First-principles data

Calculations on tetragonal Br1 Cl1 Cs1 Li1 (P4/nmm) with GGA-PBEsol yield a conduction-band effective mass of 0.38 mₑ. With TPSS, we obtain for triclinic Hf3 O8 Zr1 (P1) a conduction-band effective mass of 1.92 mₑ. With GGA-PBEsol, we obtain for orthorhombic cadmium indium sulfide (Ama2) a conduction-band effective mass of 0.17 mₑ. Experimentally, CdIn2S4 (Fd-3m) has an electron mass of 0.3 m_e (density-of-states, Seebeck effect). Calculations on triclinic Cd1 Mg3 O6 Zn2 (P1) with PBE+D3 yield a conduction-band effective mass of 0.26 mₑ. Calculations on Hf2PbSi3N8 (Pm) with GGA-PBE yield a conduction-band effective mass of 0.39 mₑ. Calculations on monoclinic S1 Sb4 Se2 Te3 (Cm) with r2SCAN+D3(BJ) (remark: doubtful: the gap is so narrow that the bands may be inverted) yield a conduction-band effective mass of 0.18 mₑ. Calculations on cubic As1 Cl6 K1 Rb2 (Fm-3m) with GGA-PBEsol yield a conduction-band effective mass of 0.62 mₑ. Calculations on a sheet of Sb2Te3 (R-3m) (1 layer) with revPBE+D3(BJ) yield a conduction-band effective mass of 0.10 mₑ. With RPBE, we obtain for Ge2SnN4 (I-42d) a conduction-band effective mass of 0.14 mₑ. Calculations on a nanosheet of Ga4 S2 Se1 Te1 with r²SCAN yield a conduction-band effective mass of 0.21 mₑ. With GGA-PBEsol, we obtain for rhombohedral Cd1 Ge1 Mg1 O6 Sn1 (R3) a conduction-band effective mass of 0.23 mₑ. With GGA-PBEsol, we obtain for BaSrHfSnO6 (I-4) a conduction-band effective mass of 0.37 mₑ.